{"formula": "α-cristobalite SiO2(101) with 4.9 single silanols per nm²", "case": "band of the bend of CH bonded to two C and Ru (mixed with the C-C stretch of CH3 bonded to C; C-C stretch of CH2 bonded to C and Ru; the higher in wavenumber of 2 such; one mode per cell) at the reacting site after the step O-H* + Ru(EtCp)(dmpd) → O-Ru(dmpd)* + EtCpH (dmpd = 2,4-dimethylpentadienyl), 1.6 nm² cell", "xc": "rev-vdW-DF2", "remark": "not checked against measurements; the product may have lower forms", "IR intensity per cell with the field normal to the surface [km/mol]": 0.0}
{"formula": "Ru(0001) with no preadsorbed species", "case": "band of the skeletal bend at W bonded to five F and three Ru (mixed with the Ru-F stretch of F bonded to Ru and W; the higher in wavenumber of 2 such; one mode per cell) at the reacting site after the step WF6 → WF5* + F*, 1.0 nm² cell", "xc": "r2SCAN+rVV10", "remark": "not checked against measurements; the product may have lower forms", "IR intensity per cell with the field normal to the surface [km/mol]": 0.0}
{"formula": "Ge(100)-(2×1) with coadsorbed SH and H (one pair per dimer, all SH along one edge of the dimer row)", "case": "band of the Mo-O stretch of O bonded to Mo (the higher in wavenumber of 2 such; one mode per cell) at the reacting site after the step S-H* + MoO2Cl2 → S-MoO2Cl* + HCl, 1.3 nm² cell", "xc": "rev-vdW-DF2", "remark": "not checked against measurements; the product may have lower forms", "IR intensity per cell with the field normal to the surface [km/mol]": 39}
{"formula": "a-InGaZnO4 with 6.9 surface OH sites per nm²", "case": "band of the bend of OH bonded to Ga and In (one mode per cell) at the reacting site after the step O-H* + O-SiH2(NHtBu)* → (O)2SiH2* + tBuNH2 (earlier: SiH2(NHtBu)2 binds at O-H and loses NHtBu as tBuNH2), 1.2 nm² cell", "xc": "r2SCAN+rVV10", "remark": "not checked against measurements; one small patch, and a learned potential made the glass; the product may have lower forms", "IR intensity per cell with the field normal to the surface [km/mol]": 42}
{"formula": "clean monoclinic HfO2(-111) surface", "case": "band of the symmetric C-H stretch of CH3 bonded to Si (the lower in wavenumber of 2 such; one mode per cell) at the reacting site after the step SiMe3Cl → SiMe3* + Cl*, 1.3 nm² cell", "xc": "r2SCAN+rVV10", "remark": "not checked against measurements; the product may have lower forms", "IR intensity per cell with the field normal to the surface [km/mol]": 2.4}
{"formula": "Mo(110) with no preadsorbed species", "case": "band of the in-plane vibration of H bonded to three Mo (the lower in wavenumber of 2 such; one mode per cell) at the reacting site before the step OMe* + H* → MeOH (earlier: MeOH dissociates at a bond to H), 1.1 nm² cell", "xc": "DFT (PBEsol)", "remark": "not checked against measurements", "IR intensity per cell with the field normal to the surface [km/mol]": 0.0}
{"formula": "otherwise hydrogen-terminated Si(110) surface", "case": "band of the Si-H stretch of SiH bonded to Ge and two Si (one mode per cell) beside the reacting site before the step GeH4(g) → GeH3* + H* (at two bonded surface atoms (bare Ge and bare Ge)), 1.3 nm² cell", "xc": "DFT (PBEsol)", "remark": "not checked against measurements", "IR intensity per cell with the field normal to the surface [km/mol]": 8.6}
{"formula": "surface-hydroxylated α-Al2O3(0001) with bridge-bonded OH at an areal density of 15.3 nm⁻²", "case": "band of the Al-O stretch of OH bonded to two Al and Hf (mixed with the Al-O stretch of OH bonded to two Al; one mode per cell) at the reacting site after the step O-H* + O-Hf(OH)3* → (O)2Hf(OH)2* + H2O (earlier: HfCl4 binds at O-H and loses Cl as HCl, then H2O replaces the grafted group's Cl with OH, releasing HCl (three times)), 1.4 nm² cell", "xc": "DFT (PBEsol)", "remark": "not checked against measurements; the product may have lower forms; less sure, as it couples to atoms that were held", "IR intensity per cell with the field normal to the surface [km/mol]": 15}
{"formula": "bare Ir(111)", "case": "band of the antisymmetric Si-F stretch of F bonded to Si (the higher in wavenumber of 2 such; one mode per cell) at the reacting site before the step F* + SiF3* → SiF4 (earlier: SiF4 dissociates at its bond to F), 1.0 nm² cell", "xc": "r2SCAN+rVV10", "remark": "not checked against measurements", "IR intensity per cell with the field normal to the surface [km/mol]": 0.0}
{"formula": "Rh(111) with no preadsorbed species", "case": "band of the skeletal bend at Ni bonded to three C and three Rh (mixed with the skeletal bend at C bonded to Ni and O; Rh-C stretch of C bonded to Ni, O and Rh; one mode per cell) at the reacting site after the step Ni(CO)4 → Ni(CO)3* + CO*, 1.0 nm² cell", "xc": "r2SCAN+rVV10", "remark": "not checked against measurements; the product may have lower forms", "IR intensity per cell with the field normal to the surface [km/mol]": 0.0}
{"formula": "AlN(10-10) fully covered with Al–NH2 and N–H groups (one adsorbate per top-layer Al or N)", "case": "band of the wag of NH2 bonded to Al (mixed with the bend of NH bonded to Al and Mo; the lower in wavenumber of 2 such; one mode per cell) at the reacting site after the step N-H* + MoO2Cl2 → N-MoO2Cl* + HCl, 0.9 nm² cell", "xc": "DFT (PBEsol)", "remark": "not checked against measurements; the product may have lower forms; less sure, as it couples to atoms that were held; rough, from few k-points", "IIR per cell (in-plane, x + y) [km/mol]": 67}
{"formula": "NH2/NH-terminated β-Si3N4(0001) (6.0 NH2 nm⁻², 6.0 NH nm⁻²)", "case": "band of the antisymmetric Si-N stretch of NH2 bonded to two Si (mixed with the bend of NH bonded to two Si; 2 modes per cell) at the reacting site after the step N-MoF5* + NH3 → N-MoF4(NH2)* + HF (earlier: MoF6 binds at N-H and loses F as HF; one surface proton had also moved), 1.5 nm² cell", "xc": "DFT (PBEsol)", "remark": "not checked against measurements; the product may have lower forms; less sure, as it couples to atoms that were held; rough, from few k-points", "IIR per cell (in-plane, x + y) [km/mol]": 280}
{"formula": "Si0.5Ge0.5(100) with each dimer bearing OH at its Si end and H at its Ge end, on alternating sides from dimer to dimer along the row", "case": "band of the symmetric Hf-N stretch of N bonded to two C and Hf (mixed with the rock of CH3 bonded to N; symmetric N-C stretch of CH3 bonded to N; one mode per cell) at the reacting site after the step O-H* + Hf(NMe2)4 → O-Hf(NMe2)3* + HNMe2, 1.2 nm² cell", "xc": "r2SCAN+rVV10", "remark": "not checked against measurements; one random arrangement of the alloy; the product may have lower forms", "IR intensity per cell with the field normal to the surface [km/mol]": 2.8}
{"formula": "hydroxylated MgO(111), with 13.1 bridging OH per nm²", "case": "band of the bend of OH bonded to Hf and three Mg (one mode per cell) at the reacting site after the step O-H* + Hf(NMe2)4 → O-Hf(NMe2)3* + HNMe2, 0.9 nm² cell", "xc": "DFT (PBEsol)", "remark": "not checked against measurements; the product may have lower forms", "IR intensity per cell with the field normal to the surface [km/mol]": 46}
{"formula": "otherwise clean Si0.25Ge0.75(001)-2×1", "case": "band of the bend of SiH bonded to two Ge and Si (the higher in wavenumber of 2 such; one mode per cell) at the reacting site before the step Cl* + H* → HCl(g) (at neighbouring atoms of two dimers in one row (Si-Cl and Si-H)), 2.5 nm² cell", "xc": "DFT (PBEsol)", "remark": "not checked against measurements", "IR intensity per cell with the field normal to the surface [km/mol]": 0.0}